compound  system  theory  remark  result
amorphous Si₃N₄ with 4.3 NH₂ and 4.3 NH per 100 Å² of surface  reaction [C2F3O2]* + Mo(CO)6 → [C2F3O2]Mo(CO)5* + CO at a full inhibitor layer of CF3COOH (bound by CF3COOH + NH2* → C2O2F3* + NH3; 3.4 per nm²), less one molecule per cell,, 1.16 nm² surface unit cell, gas-phase pressure of 10 Pa  transition-state theory on ωB97M-V//r2SCAN+rVV10  not checked against measurements; its edge-sharing tetrahedra may be unusually reactive; one patch of a glass that a learned potential made; the slab has a lower form; with estimated vibrations  Arrhenius activation energy of the reaction from the adsorbed state (250 °C) 1.42 eV; log10 of the rate constant of the reaction from the adsorbed state in s⁻¹ (250 °C) -0.8; log10 of the reverse rate constant in s⁻¹ (250 °C) 7.7; Arrhenius activation energy of desorption of the gaseous product (250 °C) 0.16 eV; log10 of the rate constant of desorption of the gaseous product in s⁻¹ (250 °C) 12.9; log10 of the reaction probability per collision (250 °C) -11.4
amorphous HfO₂ with 6.7×10¹⁴ OH/cm²  reaction O-H* + HfCpCl3 → O-HfCl3* + CpH (HfCpCl3 = trichloro(cyclopentadienyl)hafnium) at a full inhibitor layer of bis(dimethylamino)dimethylsilane (bound by SiMe2(NMe2)2 + H* → SiC4H12N* + C2H7N; 1.7 per nm²), less one molecule per cell,, 1.19 nm² surface unit cell, gas-phase pressure of 10 Pa  transition-state theory on rev-vdW-DF2//r2SCAN+rVV10  not checked against measurements; a higher saddle may lie on the way; an unconfirmed saddle; one patch of a glass that a learned potential made; other bonds change too; with estimated vibrations  Arrhenius activation energy of the reaction from the adsorbed state (250 °C) 0.46 eV; log10 of the rate constant of the reaction from the adsorbed state in s⁻¹ (250 °C) 8.6; log10 of the reaction probability per collision (250 °C) -2.5
methylated a-SiO₂ slab modeling SiOCH, bearing 2.8 Si-CH₃ groups and 1.4 OH groups per nm²  reaction [CO2]H* + RuO4 → [CO2]ORuO2(OH)* at a full inhibitor layer of HCOOH (bound by HCOOH + OH* → CHO2* + H2O; 1.4 per nm²), less one molecule per cell,, 1.45 nm² surface unit cell, gas-phase pressure of 10 Pa  transition-state theory on HSE06-D3(BJ)//r2SCAN+rVV10  not checked against measurements; one patch of a glass that a learned potential made; the slab may have a lower form; with estimated vibrations  Arrhenius activation energy of the reaction from the adsorbed state (250 °C) 0.81 eV; log10 of the rate constant of the reaction from the adsorbed state in s⁻¹ (250 °C) 4.1; log10 of the reverse rate constant in s⁻¹ (250 °C) -15.3; log10 of the reaction probability per collision (250 °C) -6.2
O-terminated TiN(111) with 1 ML O on the sites of the next N layer and H on 1/3 of the O atoms  reaction [C5H13O2Si]* + Ru(tmm)(CO)3 → [C5H13O2Si]Ru(tmm)(CO)2* + CO (Ru(tmm)(CO)3 = tricarbonyl(trimethylenemethane)ruthenium) at a full inhibitor layer of trimethoxy(propyl)silane (bound by Si(nPr)(OMe)3 + H* → SiC5H13O2* + CH4O; 1.8 per nm²), 1.62 nm² surface unit cell, gas-phase pressure of 10 Pa  transition-state theory on r2SCAN+rVV10  not checked against measurements; with estimated vibrations  Arrhenius activation energy of the reaction from the adsorbed state (250 °C) 2.09 eV; log10 of the prefactor of the reaction from the adsorbed state in s⁻¹ (250 °C) 13.3; log10 of the rate constant of the reaction from the adsorbed state in s⁻¹ (250 °C) -6.8; log10 of the reverse rate constant in s⁻¹ (250 °C) 9.0; Arrhenius activation energy of desorption of the gaseous product (250 °C) 0.20 eV; log10 of the prefactor of desorption of the gaseous product in s⁻¹ (250 °C) 13.8
amorphous TiO₂ with 4.1×10¹⁴ OH/cm²  reaction O-H* + HfCl4 → O-HfCl3* + HCl at a full inhibitor layer of acetylacetone (enol) (bound by Hacac + OH* → C5H7O2* + H2O; 2.0 per nm²), 1.46 nm² surface unit cell, gas-phase pressure of 10 Pa  transition-state theory on rev-vdW-DF2//r2SCAN+rVV10  not checked against measurements; one patch of a glass that a learned potential made; with estimated vibrations  Arrhenius activation energy of the reaction from the adsorbed state (250 °C) 0.72 eV; log10 of the rate constant of the reaction from the adsorbed state in s⁻¹ (250 °C) 6.2; log10 of the reverse rate constant in s⁻¹ (250 °C) 8.7; Arrhenius activation energy of desorption of the gaseous product (250 °C) 0.38 eV; log10 of the rate constant of desorption of the gaseous product in s⁻¹ (250 °C) 12.2; log10 of the reaction probability per collision (250 °C) 0.0
clean Cu(111) surface  reaction Hf(NMe2)4 → C8H23HfN4* + H* (by C-H scission; Hf(NMe2)4 = tetrakis(dimethylamido)hafnium) at a full inhibitor layer of HCOOH (bound by HCOOH → CHO2* + ½ H2; 6.7 per nm²), 1.48 nm² surface unit cell, gas-phase pressure of 10 Pa  transition-state theory on r2SCAN+rVV10  not checked against measurements; an unconfirmed saddle; the inhibitors move aside, over an unknown barrier; with estimated vibrations  Arrhenius activation energy of the reaction from the adsorbed state (250 °C) 0.42 eV; log10 of the prefactor of the reaction from the adsorbed state in s⁻¹ (250 °C) 13.1; log10 of the rate constant of the reaction from the adsorbed state in s⁻¹ (250 °C) 9.1; log10 of the reverse rate constant in s⁻¹ (250 °C) 5.7; log10 of the reaction probability per collision (250 °C) -5.6
bare W(110)  reaction [C2H5O]* + MoCl5 → Cl* + [C2H5O]MoCl4 at a full inhibitor layer of ethanol (bound by EtOH → C2H5O* + ½ H2; 6.7 per nm²), 1.48 nm² cell, gas at 10 Pa  transition-state theory on rev-vdW-DF2//r2SCAN+rVV10  not checked against measurements; a lower path may exist; each molecule is taken to wait as the bound ion; from a constrained structure, not a true saddle; the adsorbed precursor is ionized, so this holds only at about one per cell; with estimated vibrations  Arrhenius activation energy of the reaction from the adsorbed state (400 °C) 1.75 eV; log10 of the rate constant of the reaction from the adsorbed state in s⁻¹ (400 °C) -1.7
Si(100)-(2×1), with one Cl on each dimer atom  reaction Cl* + SiH4 → H* + SiH3Cl, 1.18 nm² cell, gas at 10 Pa  transition-state theory on rev-vdW-DF2//r2SCAN+rVV10  this method missed its lab check on sticking probabilities  Arrhenius activation energy of the reaction from the adsorbed state (250 °C) 1.48 eV; log10 of the rate constant of the reaction from the adsorbed state in s⁻¹ (250 °C) -3.8; log10 of the reverse rate constant in s⁻¹ (250 °C) 0.6; log10 of the reaction probability per collision (250 °C) -16.6
clean Mo(110) surface  reaction Hf(MeCp)2Me(OMe) → Hf(MeCp)2Me* + OMe* (Hf(MeCp)2Me(OMe) = methoxo(methyl)bis(methylcyclopentadienyl)hafnium), 1.12 nm² surface unit cell, gas-phase pressure of 10 Pa  transition-state theory on r2SCAN+rVV10  this method missed its lab check on sticking probabilities; a higher saddle may lie on the way; crowded by its periodic images; the adsorbed molecule has a nearly broken bond  Arrhenius activation energy of the reaction from the adsorbed state (250 °C) 0.62 eV; log10 of the prefactor of the reaction from the adsorbed state in s⁻¹ (250 °C) 12.5; log10 of the rate constant of the reaction from the adsorbed state in s⁻¹ (250 °C) 6.5; log10 of the forward rate per site in s⁻¹, ignoring the reverse reaction (250 °C) 4.1
amorphous Al₂O₃ with 7.2×10¹⁴ OH/cm²  reaction O-H* + MoF6 → O-MoF5* + HF at a full inhibitor layer of bis(dimethylamino)dimethylsilane (bound by SiMe2(NMe2)2 + H* → SiC4H12N* + C2H7N; 1.8 per nm²), less one molecule per cell,, 1.11 nm² surface unit cell, gas-phase pressure of 10 Pa  transition-state theory on r2SCAN+rVV10  not checked against measurements; one patch of a glass that a learned potential made; the slab has a lower form; with estimated vibrations  Arrhenius activation energy of the reaction from the adsorbed state (400 °C) 0.52 eV; log10 of the prefactor of the reaction from the adsorbed state in s⁻¹ (400 °C) 13.2; log10 of the rate constant of the reaction from the adsorbed state in s⁻¹ (400 °C) 9.3; log10 of the reverse rate constant in s⁻¹ (400 °C) 5.1; log10 of the reaction probability per collision (400 °C) -0.1
hydroxylated (1̄11) surface of monoclinic ZrO₂, with 4.5 bridging OH groups per nm²  reaction C6H11O* + H2 → C6H12O + H* at a full inhibitor layer of 3-hexyne (bound by hexyne + H* → C6H11*; 3.0 per nm²), 1.33 nm² surface unit cell, gas-phase pressure of 10 Pa  transition-state theory on optB88-vdW//r2SCAN+rVV10  r2SCAN+rVV10 missed its lab check on layers' densities and losses; a higher saddle may lie on the way  Arrhenius activation energy of the reaction from the adsorbed state (250 °C) 1.27 eV; log10 of the rate constant of the reaction from the adsorbed state in s⁻¹ (250 °C) -0.8; log10 of the reverse rate constant in s⁻¹ (250 °C) 12.5; log10 of the reaction probability per collision (250 °C) -18.6
clean Ru(0001) surface  reaction Hf(NMe2)4 → C8H23HfN4* + H* (by C-H scission; Hf(NMe2)4 = tetrakis(dimethylamido)hafnium) at a full inhibitor layer of pivalic acid (bound by tBuCOOH → C5H9O2* + ½ H2; 3.8 per nm²), less one molecule per cell,, 1.57 nm² surface unit cell, gas-phase pressure of 10 Pa  transition-state theory on optB88-vdW//r2SCAN+rVV10  not checked against measurements; the inhibitors move aside, over an unknown barrier; with estimated vibrations  Arrhenius activation energy of the reaction from the adsorbed state (250 °C) 0.65 eV; log10 of the rate constant of the reaction from the adsorbed state in s⁻¹ (250 °C) 2.3; log10 of the reverse rate constant in s⁻¹ (250 °C) 10.9; log10 of the reaction probability per collision (250 °C) -5.6